{"compound": "CrNiP", "space_group": "P-62m", "system": "As_P (9-fold site), 1 out of 9", "method": "DFT-HSE06", "density of states N(E) averaged over approximately EF ± 0.4 eV [states/eV per atom]": 0.175, "spin polarisation near the Fermi level [%]": 25.95, "total magnetization of the cell [μ_B]": 27.76, "maximum atom-resolved spin moment [μ_B]": 3.371}
{"compound": "(10-10) MgCuAs surface", "space_group": "P63mc", "system": "slab thickness = 7.1 Å", "method": "DFT-r2SCAN", "ionization energy [eV]": 4.44}
{"compound": "Mg3CdSn2O8", "space_group": "Imm2", "system": "N substituting for O (next to 1 Cd, 2 Mg and 1 Sn), 1 in 16", "method": "EV93", "total magnetization of the cell [μ_B]": 0.998, "maximum atom-resolved spin moment [μ_B]": 0.543}
{"compound": "Rb3As2", "space_group": "C2/c", "system": "(110) surface, 6.3 Å film", "method": "HISS", "density of states N(E) averaged over approximately EF ± 0.2 eV [states/eV per atom]": 0.508}
{"compound": "Sc3HfPd4", "space_group": "R-3m", "method": "HISS", "density of states N(E) averaged over approximately EF ± 0.2 eV [states/eV per atom]": 0.471}
{"compound": "LaInAl", "space_group": "Pnma", "method": "HSEsol", "density of states N(E) averaged over approximately EF ± 0.4 eV [states/eV per atom]": 0.558}
{"compound": "Ga4Al2BP7", "space_group": "R3m", "system": "Ge_Al (site 2 of 2), 1 out of 6", "method": "EV93", "remark": "doubtful: the moment doesn't fit the electron count, so bands are partly filled on this k-mesh", "theoretical widest gap in the density of states around EF [eV]": 1.016, "theoretical occupied-unoccupied gap [eV]": 0.000}
{"compound": "InSnSb", "space_group": "R3m", "system": "(11-20) surface, 6.3 Å film", "method": "DFT (LDA)", "remark": "doubtful", "E_vac − EF [eV]": 4.27}
{"compound": "CaMg2Cu2", "space_group": "I4/mmm", "system": "neutral Ca-on-Cu antisite, 25-atom cell", "method": "OFR2", "density of states N(E) averaged over approximately EF ± 0.4 eV [states/eV per atom]": 0.513}
{"compound": "Mg2Ir5B2Ge", "space_group": "P4/mbm", "system": "Ga_B, 1 out of 8", "method": "DFT-r2SCAN", "substitution energy E_sub [eV]": 2.13}
{"compound": "In5Se6", "space_group": "C2/m", "method": "DFT-r2SCAN", "density of states N(E) averaged over approximately EF ± 0.4 eV [states/eV per atom]": 0.223}
{"compound": "(001) ZrNiSi surface", "space_group": "I4/mmm", "system": "slab thickness = 12.9 Å", "method": "r²SCAN+rVV10", "E_vac − EF [eV]": 3.02}
{"compound": "Zr2Nb2CN", "space_group": "P4mm", "system": "neutral Zr vacancy (next to 1 N), 24-atom cell", "method": "WC", "density of states N(E) averaged over approximately EF ± 0.4 eV [states/eV per atom]": 0.771}
{"compound": "Y2Pd2In", "space_group": "P4/mbm", "system": "(100) surface, 3.8 Å film", "method": "DFT-HSE06", "remark": "doubtful: it includes the strain energy of another functional's geometry", "surface energy γ [J/m^2]": 1.32}
{"compound": "ordered W0.5Mo0.5STe", "space_group": "P2/m", "system": "two-dimensional crystal, 2 layers thick", "method": "optB88-vdW", "electron affinity [eV]": 4.98}
{"compound": "PtNiCu2Al6", "space_group": "Cm", "method": "DFT-r2SCAN", "cell volume per atom [Å³/atom]": 14.7}
{"compound": "ordered Mo0.25W0.75SSe", "space_group": "Pm", "method": "HSE06+D3", "volumetric mass density [g/cm^3]": 7.925, "mean nearest-neighbour (NN) spacing [Å]": 2.426, "cell parameter a [Å]": 5.534, "lattice constant b [Å]": 3.203, "c [Å]": 12.90, "interaxial angle β in the conventional cell [degrees]": 90.06}
{"compound": "LuH3", "space_group": "P-3c1", "system": "Ba substituting for Lu, 1 in 6", "method": "vdW-DF-C09", "remark": "doubtful: it includes the strain energy of another functional's geometry", "substitution energy E_sub [eV]": 3.45}
{"compound": "RbLi2BiCl6", "space_group": "R-3", "system": "Pb_Bi, 1 out of 4", "method": "DFT (LDA)", "theoretical widest gap in the density of states around EF [eV]": 2.917, "theoretical occupied-unoccupied gap [eV]": 0.103}
{"compound": "(110) Ba2Au surface", "space_group": "Fd-3m", "system": "slab thickness = 11.6 Å", "method": "r²SCAN+SOC", "remark": "doubtful: it includes the strain energy of another functional's geometry", "surface energy γ [J/m^2]": 0.45}
{"compound": "TaRhCoZn", "space_group": "F-43m", "system": "V_Zn×, 32-atom supercell", "method": "r²SCAN+rVV10", "density of states N(E) averaged over approximately EF ± 0.4 eV [states/eV per atom]": 0.390, "spin polarisation near the Fermi level [%]": 68.79, "total magnetization of the cell [μ_B]": 6.211, "maximum atom-resolved spin moment [μ_B]": 1.175}
{"compound": "K2PbHfSe4", "space_group": "P2/m", "system": "neutral K-on-Pb antisite, 32-atom cell, from the pure elements", "method": "PET-OMat-S (machine-learned potential)", "defect formation enthalpy ΔHf [eV]": -0.43}
{"compound": "Cr4VTe8", "space_group": "P-3m1", "system": "Cd_Cr (8-fold site), 1 out of 8", "method": "DFT-HSE06", "density of states N(E) averaged over approximately EF ± 0.4 eV [states/eV per atom]": 0.283, "spin polarisation near the Fermi level [%]": 30.54, "total magnetization of the cell [μ_B]": 24.01, "maximum atom-resolved spin moment [μ_B]": 3.498}
{"compound": "PdSe2", "space_group": "Pa-3", "system": "Zn_Pd, 1 out of 8", "method": "AM05", "density of states N(E) averaged over approximately EF ± 0.4 eV [states/eV per atom]": 0.553}